At the mBJ level, CsRbInGaO4 (I-4) (at 3 GPa) shows a calculated min. direct gap of 4.368 eV. At the B3PW91 level, KCuS (Pnma, orthorhombic) shows a calculated min. direct gap of 3.442 eV. At the AM05 level, Ba2Ag2S2Se (C2/m) (+3% biaxial strain in the (001) plane) shows a calculated min. direct gap of 1.207 eV. According to DD-r2SCANH, AgPbIrH6 (P3m1, trigonal) has a calculated min. direct gap of 3.500 eV.